DFT results

orthorhombic F5 Mg1 Sb1 in Immm
functional: r²SCANh
computed band gap: 3.3 eV

HgSiCl6 in R-3
functional: r2SCAN meta-GGA
enthalpy of formation: -0.9 eV/atom